- monoclinic Co1 Ni1 Sb4 [P2/m, monoclinic]: DFT (r2SCAN) C_abs/V of a small sphere in water (400–700 nm) 8.9 μm²/μm³, C_abs/V of a small sphere in water (700–1350 nm) 3.7 μm²/μm³